First-principles data

- ThRu2Ge2 in I4/mmm, #139, (100) surface plane, 8.5 Å thick: r2SCAN+D3(BJ)+SOC theoretical band gap 0.00 eV
- Nb2Mo3 in C2/m, #12, (100) surface plane, 19.4 Å thick: rev-vdW-DF2 theoretical band gap 0.00 eV
- MoSeTe in Pmn2_1, #31, 2D slab, N = 2 layers: HSEsol theoretical band gap 0.29 eV
- Pb4Sn2Sb2O13 in Imm2: mBJ theoretical band gap 2.32 eV